Calculated properties

When one argon atom introduced into the amorphous Ti35Al15N50 structure (mean over cells) is calculated with r²SCAN on a learned potential's geometries (remark: a learned potential made the glass; too high, as those sites weren't relaxed in DFT), the median site energy of the other sites relative to the most stable site is 4.31 eV.
When an extra Ar atom in amorphous WN (mean over cells) is calculated with r²SCAN on a learned potential's geometries (remark: a learned potential made the glass; too high, as those sites weren't relaxed in DFT), the median site energy of the other sites relative to the most stable site is 5.15 eV.
We ran r²SCAN on a learned potential's geometries on an extra C atom in amorphous MoN (mean over cells) (remark: a learned potential made the glass; too high, as those sites weren't relaxed in DFT) and found that its median site energy of the other sites relative to the most stable site is 2.85 eV.
When one fluorine atom introduced into the amorphous Ta50C25N25 structure (mean over cells) is calculated with r²SCAN on a learned potential's geometries (remark: a learned potential made the glass; too high, as those sites weren't relaxed in DFT), the median site energy of the other sites relative to the most stable site is 2.62 eV.
We ran r²SCAN on a learned potential's geometries on an extra Cl atom in amorphous TaC (mean over cells) (remark: a learned potential made the glass; too high, as those sites weren't relaxed in DFT) and found that its median site energy of the other sites relative to the most stable site is 4.59 eV.